Calculated properties

We ran ωB97M-V/C-PCM//B3LYP-D4 on the aqueous cleavage of the Si-N bond of Si(NH2)2F-NHSiH3 (a cluster model of silicon nitride) by H3PO4 (6 further explicit waters, etchant at 1 mol/L, an alternative to the lowest path found, associative path) (remark: this method missed its lab check; ωB97M-V's Si-N barriers are far below those from measured etch rates) and found that its Gibbs energy barrier at 25 °C (largest rise from the reactants or any minimum reached first) is 48.5 kJ/mol.

We ran DD-RSH-CAM on a zirconium dopant on a magnesium site (Zr(Mg)) in ordered Mg0.25Zn0.75Se (#215) (ordered alloy) and found that its highest stable charge is 2 e and its lowest stable charge is 0.00 e.

We ran r2SCAN+rVV10 with PBEsol's Born charges and ε∞ on perovskite SrHfO3 with 2 Nd for Sr and 1 Sr vacancy in 8 formula units (lowest arrangement found, stress-free, space group Pm, pseudocubic axes a ≤ b ≤ c, single domain at 0 K and fixed strain) (remark: this method missed its lab check) and found that its mean static permittivity is 24.1, its static permittivity along a is 26.6, its static permittivity along b is 23.2 and its static permittivity along c is 22.5.

When the reaction CH3CHOH* → CH2CHOH* + H* on Pt(111) is calculated with RPBE//rev-vdW-DF2, the activation barrier from the adsorbed reactant is 0.95 eV.

When a titanium–boron defect pair (Ti(Si)–B(Si)) in β-Si3N4 (#176) (charge 0, spin 1/2, about Cs symmetry, nucleus: Ti with 4 N at 1.86 to 1.96 Å, part of the defect, 1.96 Å from the atom with the most spin) is calculated with HSE (remark: transition-metal guests' couplings missed their lab check), the isotropic ⁴⁷Ti hyperfine coupling a is 6.09 MHz and the axial ⁴⁷Ti hyperfine coupling b (A∥ = a + 2b) is -1.13 MHz.

When B on Al's site next to a vacancy of N in wurtzite AlN (P63mc) (charge +2, spin 1/2, about Cs symmetry, nucleus: Al with 4 N at 1.88 to 1.91 Å, 3.0 Å from the atom with the most spin, mean of 2 alike) is calculated with r2SCAN on HSE06 geometries, the net spin on the atom (in its Voronoi cell) is 0.005 electrons.

We ran HSE on V_Ga near the Si3N4/Al0.25Ga0.75N interface on the polar faces of Al0.25Ga0.75N (0.7 Å from interface 1 toward the Al0.25Ga0.75N bulk, metal-polar (0001) Al0.25Ga0.75N/Si3N4 boundary, bonds to 4 N) (remark: one site in one model; includes a wider rearrangement of the stack; not converged with the cell's size; this method missed its lab check; includes rebonding) and found that its mass-weighted displacement ΔQ between the charge states (+3/+1) is 8.4 amu^½ Å.

We ran ωB97M-V/SMD//B3LYP-D4 with 12 explicit outer waters plus a DLPNO-CCSD(T) correction found without them on the aqueous reaction [Sc(NH2OH)(H2O)6]3+ ⇄ [Sc(NH2O)(H2O)5]2+ + H2O + H+ (ligand, in any protonation state: hydroxylamine) (remark: the same calculation in ωB97M-V/SMD missed its lab check; the method's mean absolute error on like measurements is 1.9 log units; a structure keeps a stray imaginary mode) and found that its pKa at 25 °C is 2.6.

When a near-interface Si dangling bond with three Si back-bonds at HfO2/Si(001) (0.7 Å into the Si from interface 2, the lower (001) face of Si against HfO2, total charge 0, reaction: Si-H → bare Si + H on a nearby anion) is calculated with r²SCAN (remark: one path at one site in one model; the same calculation in HSE06 missed its lab check), the forward barrier is 1.20 eV, the reverse barrier is 0.84 eV and the reaction energy (final less initial state) is 0.35 eV.

We ran HSE06//r2SCAN+rVV10 on rutile GeO2 with 0.9 substitutions per nm² (2 Br for one O) on its originally clean (110) facet (in-plane supercell area: 1.07 nm2) (remark: sensitive to the slab's thickness) and found that its highest occupied level of the slab's upper half (relative to vacuum) is -8.02 eV and its lowest unoccupied level of the slab's upper half (relative to vacuum) is -5.50 eV.

We ran r2SCAN-D4/SMD//B3LYP-D4 on the aqueous cleavage of the Zn-O bond of Zn(OH)(H2O)2-OIn(OH)2(H2O) (a cluster model of an oxide of In, Ga, Zn or Sn, such as IGZO or ITO) by HCl (3 further explicit waters, etchant at 1 mol/L, its parts already together, a path on which the metal first binds the new group) (remark: this method missed its lab check; includes the metal's uptake of water; the metal may hold too few waters; forms with a further bridge, which can be much lower, were left out) and found that its Gibbs energy of the reactant complex relative to the separated reactants (25 °C) is -74.9 kJ/mol, its Gibbs energy of the first transition state relative to the separated reactants (Zn-Cl forms, 25 °C) is -64.7 kJ/mol, its Gibbs energy of the intermediate relative to the separated reactants (with the bond whole and a new group other than water on the metal, 25 °C) is -103.6 kJ/mol, its Gibbs energy of the second transition state relative to the separated reactants (Zn-O forms and Zn-O breaks, 25 °C) is -61.2 kJ/mol and its Gibbs energy of the product complex relative to the separated reactants (25 °C) is -89.7 kJ/mol.

When a phosphorus dopant on a silicon site (P(Si)) in zircon-type ZrSiO4 (charge -2, spin 1/2, about C1 symmetry, nucleus: O with 1 Si at 1.66 Å and 2 Zr at 2.08 to 2.31 Å, 2.87 Å from the atom with the most spin) is calculated with HSE (remark: this charge is never the stable one), the isotropic ¹⁷O hyperfine coupling a is -14.7 MHz, the axial ¹⁷O hyperfine coupling b (A∥ = a + 2b) is -1.87 MHz, the net spin on the atom (in its Voronoi cell) is 0.016 electrons, the net s spin on the atom (in its PAW sphere) is 0.002 electrons and the net p spin on the atom (in its PAW sphere) is 0.007 electrons.